{"formula": "PbCd3Hf4N2", "sg": "P-3m1, #164", "xc": "LDA", "bulk modulus [GPa]": 129}
{"formula": "TaCsAs2", "sg": "C2/c, #15", "xc": "r²SCAN+rVV10", "bulk modulus [GPa]": 16}
{"formula": "Ba9As2Se6", "sg": "Cmcm, #63", "xc": "r2SCAN", "bulk modulus [GPa]": 33}
{"formula": "ZnIrSr", "sg": "Cmcm, #63", "xc": "r2SCAN", "bulk modulus [GPa]": 87}
{"formula": "beta-hafnium molybdate", "xc": "r2SCAN", "bulk modulus [GPa]": 107}
{"formula": "In4Zn5N6", "sg": "R-3m, #166", "xc": "r2SCAN", "bulk modulus [GPa]": 104}
{"formula": "Rb2LiCuMg2Te4", "sg": "C222", "xc": "r²SCAN+rVV10", "bulk modulus [GPa]": 24}
{"formula": "Cu5Ba2Si2", "sg": "C2/m, #12", "xc": "r2SCAN", "bulk modulus [GPa]": 57}